DFT (LDA) gives GeZrO₄ (space group Cmmm) a transverse acoustic velocity vT in polycrystalline form of 4.432 km s⁻¹ and a Debye temperature from elastic constants of 665.8 K.